Computed values

crystal & space group & system & method & remark & result \\
\hline
double perovskite OsCuSr$_2$O$_6$ & - & (100)-oriented surface, slab thickness = 8.0 Å & HISS & doubtful: this k-mesh is coarse for a metal & EA 4.39 eV \\
Ga$_4$InAlTe$_3$S$_3$ & Cm & - & PET-OMat-S+D3(BJ) (machine-learned potential) & - & incompressibility 27 GPa \\
Pd3Au3Ag3In5Sn & R3 & - & PET-OMat-S (machine-learned potential) & - & highest Gamma-point phonon wavenumber of the calculated cell 178.9 1/cm \\
Zn$_4$S$_3$Te & R3m & (11$\bar{2}$0)-oriented surface, slab thickness = 3.9 Å & DFT-HSE06 & - & calculated direct band gap 3.754 eV \\
LaTaO4 & P2/c & - & DFT-PBEsol & - & formation energy -3.34 eV per atom \\
InZn$_2$Y$_2$ & P4/mbm & neutral Zn antisite on the In site, supercell size: 30 atoms & DFT-r2SCAN & - & average outward displacement of the defect's nearest neighbors -0.070 Å; maximum host-atom displacement Δr$_{max}$ 0.073 Å \\
Al2O3 & Pm & neutral Al vacancy (site 5 of 6), 30-atom cell & DFT (LDA) & - & total spin moment per cell 3 μ_B; maximum atom-resolved spin moment 0.560 μ_B \\
TiHf$_2$Se$_4$Te$_2$ & - & neutral vacant Se site (site 2 of 4) in a sheet, supercell size: 27 atoms, reference: pure elements & DFT-PBEsol & - & ΔE$_f$ 2.84 eV \\
Cu$_2$Ni$_3$Co & Pmn2$_1$ & - & DFT-PBEsol & - & longitudinal wave velocity of the polycrystalline aggregate 5.766 km/s; transverse elastic wave velocity in the polycrystal 2.889 km/s; Debye temperature Θ$_D$ from the average sound velocity 437.9 K \\
ZrSn2S5Se & Cm & sheet, 2 layers & HISS & - & electron effective mass 0.87 m_0 \\
cubic perovskite BaMoO3 & Pm-3m & Te substituting for Mo, 1 in 8 & HSEsol & - & near-Fermi-level density of states (DOS, window half-width ≈ 0.4 eV) 0.233 states/eV per atom \\
BiSr$_4$Br$_5$ & C2/m & (100)-oriented surface, slab thickness = 9.2 Å & HISS+SOC & - & ionisation energy 3.60 eV \\
Cu$_2$Au$_7$ & P$\bar{3}$1m & Pd dopant on an Au site (next to 6 Au and 6 Cu), 1 in every 21 substituted & DFT-PBEsol & doubtful & near-Fermi-level density of states (DOS, window half-width ≈ 0.4 eV) 0.255 states/eV per atom \\
FeRh4Si2 & R-3m & (0001) surface, 6.6 Å film & PET-OMat-S (machine-learned potential) & - & surface energy 1.70 J m⁻² \\
BiPd$_5$Se$_2$ & - & Sb dopant on a Bi site in a sheet, 1 in every 4 substituted & DFT-PBEsol & - & work function Φ 4.69 eV \\
SnCdCu$_2$S$_3$Se & Cm & neutral vacant S site (site 1 of 2), supercell size: 32 atoms & HISS & - & calculated largest eigenvalue gap in the neighborhood of the Fermi level 1.620 eV; calculated E$_{LUMO}$ − E$_{HOMO}$ 1.620 eV \\